r2SCAN gives MgLuPd4In2 (R-3m) (+1.5% uniaxial strain along [0001]) a calculated band gap of 0.00 eV.
mBJ gives Ag2ZnGa2S5 (Cm) a calculated band gap of 1.68 eV.
HSE06 predicts that PtIn2GeO6 (R3) has a calculated band gap of 0.00 eV.
LDA gives trigonal ordered In<sub>0.875</sub>Ga<sub>0.125</sub>Se<sub>0.5</sub>S<sub>0.5</sub> (P3m1) (+3% equibiaxial strain in (0001)) a calculated band gap of 0.15 eV.
OFR2 predicts that CaCePd2As2 (Pmma) (-2.4% uniaxial strain parallel to [001]) has a calculated band gap of 0.00 eV.
WC predicts that VO (R-3m) (started as R-3m) has a calculated band gap of 0.00 eV.
HSE06 predicts that Cu2ZnSnS4 (I-42m) (+2.25% uniaxial strain along [110]) has a calculated band gap of 1.24 eV.
r2SCAN predicts that monoclinic K<sub>3</sub>TaSeTe<sub>3</sub> (Cm) (44% unlike-species pairs, Cm ordering) has a calculated band gap of 1.69 eV.
r2SCAN gives trigonal HfNb<sub>3</sub>Si<sub>2</sub>C<sub>6</sub> (P3m1) a calculated band gap of 0.00 eV.
HSE06 gives trigonal NbSn<sub>3</sub>Se<sub>8</sub> (niobium tin selenide) (P-3m1) a calculated band gap of 0.00 eV.
r2SCAN gives monoclinic LuSe<sub>2</sub> (lutetium selenide) (C2/m) a calculated band gap of 1.11 eV.
HSE12s gives Cu3Au-type PdCu<sub>3</sub> a calculated band gap of 0.00 eV. When PdCu3 (Fm-3m) is measured, the band gap is 0 eV (a metal, no gap).